* Cd3CoS4 (Amm2): DFT (r2SCAN) net spin moment 0.38 Bohr magnetons per atom
* Zr2TaC3 (P-3m1): PET-OMat-S (machine-learned potential) formation energy -0.87 eV/atom
* Hf2Zr2C3N (R-3m), (11-20) surface, 8.2 Å film: r2SCAN+rVV10 vacuum work function 3.50 eV
* TiNiGe2 (Pmn21): PET-OMat-S (machine-learned potential) Hill shear modulus 31.99 GPa, polycrystalline Young's modulus (Hill) 87.60 GPa
* AuCuSn2 (P-3m1), (11-20) surface, 4.3 Å film: DFT (PBEsol) (remark: doubtful: it includes the strain energy of another functional's geometry) surface energy γ 0.81 J m-2
* PdNiGaAs (Pmn21), (010) surface, 16.9 Å film: DFT (PBEsol) D(E) averaged from about 0.2 eV below to about 0.2 eV above E_F 0.459 states/eV per atom
* CuGaSiO4 (Cc), manganese dopant on a copper site, 1 in 6: r2SCAN+rVV10 substitution energy -1.72 eV
* PtCu2Al2(0 0 1) surface (C2/m), 4.5 Å film: EAM (force field) surface energy γ 1.73 J m-2
* Mg2BrCl3 (Cm): PBE+D3(BJ) bulk modulus B 21 GPa
* MoAlB MAB phase (Cmcm), neutral molybdenum vacancy, 30-atom cell: r2SCAN+rVV10 D(E) averaged from about 0.4 eV below to about 0.4 eV above E_F 0.272 states/eV per atom
* KFe2As2 (I4/mmm): DFT (PBE) D(E) averaged from about 0.2 eV below to about 0.2 eV above E_F 0.826 states/eV per atom, spin polarisation in the vicinity of the Fermi level -65.51 %, largest local spin magnetic moment μ_spin 0.915 μB
* TiN (I4/mmm), Nb substituting for Ti, under +2.25% of biaxial strain in the (001) plane, 1 in 16: DFT (PBE) lattice parameter a 3.071 Å, c-axis length 4.231 Å, mean distance between the dopant and its 6 nearest neighbours 2.191 Å, relative change in mean atomic volume 0.458 %
* Zn3Tl3Al2GaO12 (Cm): DFT (PBE) mixing enthalpy with respect to R3m ZnTlGaO4 and R3m ZnTlAlO4 -1.895 meV/atom
* TaNb2N3(0 1 0) surface (Cm), 8.8 Å film: DFT (PBE) vacuum work function 4.24 eV
* NaCrO2 (C2/m): rSCAN theoretical width of the largest electronic gap close to E_F 2.583 eV, theoretical energy of the lowest unoccupied state relative to the highest occupied state 2.583 eV
* GeSb2Se2Te2(10-11) surface (R-3m), 3.5 Å film: DFT (LDA) surface energy γ 0.52 J m-2